First-principles data

Formula, Space group, System, Theory, Remark, Energy of formation [eV]
orthorhombic AsBC₂, Pmm2, "neutral C on the B site (C_B), +1% biaxial (100) strain, 32-atom supercell, elemental reference states", PET-MAD-S 1.6 (machine-learned potential), -, 1.96
trigonal PtSSe₃Sn, P3m1, "neutral Pt vacancy (V_Pt), 24-atom supercell, referenced to the pure elements", PET-OMAD-S (machine-learned potential), doubtful: it includes the strain energy of another functional's geometry, 3.10
cubic CoFe₇, Im3̄m, "neutral Fe on the Co site (Fe_Co), Fe-rich environment, 32 atoms per supercell", PBE, -, 0.03
monoclinic As₄Ga₅InP₂, Pm, "neutral As on the Ga site (As_Ga) (site 5 of 5), 24-atom supercell, referenced to the pure elements", PET-OMAD-S (machine-learned potential), -, 1.78
monoclinic tantalum diarsenide, C2/m, "neutral Ta vacancy (V_Ta), As-rich environment, 36 atoms per supercell", r2SCAN, -, 2.67
trigonal Ga₃InSSe₃, P3m1, "neutral S on the Se site (S_Se) (site 1 of 3), 32-atom supercell, referenced to the pure elements", rVV10, doubtful: it includes the strain energy of another functional's geometry, -0.38
β-HgS, F-43m, "neutral Hg interstitial, 32-atom cell, Hg-rich", SevenNet-0 (machine-learned potential), -, 0.88
hexagonal lithium niobite, P6₃/mmc, "neutral O vacancy (V_O), 32-atom supercell, referenced to the pure elements", MACE-MPA-0 (machine-learned potential), -, 5.49
tetragonal ordered InSb₀.₅As₀.₅, P4̄m2, "neutral Sb vacancy (V_Sb), 32-atom supercell, referenced to the pure elements", r2SCAN, -, 2.56
orthorhombic ordered Hf₀.₂₅Zr₀.₇₅O₂, Pmm2, "neutral O vacancy (V_O) (site 3 of 6), 24-atom supercell, referenced to the pure elements", PBEsol, -, 6.00
tetragonal iridium dioxide, P4₂/mnm, "neutral B interstitial (Bᵢ), Ir-rich environment, 24 atoms per supercell", optB88-vdW, doubtful: it includes the strain energy of another functional's geometry, 0.73
rhombohedral ordered PbS₀.₅Se₀.₅, R3̄m, "neutral S vacancy (V_S), 28-atom supercell, referenced to the pure elements", revPBE, doubtful: it includes the strain energy of another functional's geometry, 1.38
monoclinic Bi₂O₈WZr, C2, "neutral W on the Bi site (W_Bi) (site 2 of 2), 24-atom supercell, referenced to the pure elements", PBEsol, doubtful, 2.28
fcc copper, -, "neutral N interstitial (Nᵢ), 27-atom supercell, referenced to the pure elements", MACE-MPA-0 (machine-learned potential), -, 2.00
C14 zirconium dialuminide, -, "neutral Zr vacancy (V_Zr), Al-rich environment, 36 atoms per supercell", optB88-vdW, doubtful: it includes the strain energy of another functional's geometry, 1.15
Mg8SiGe3, Pm-3m, "neutral Mg vacancy, 24-atom cell, from the pure elements", SevenNet-0 (machine-learned potential), -, 1.29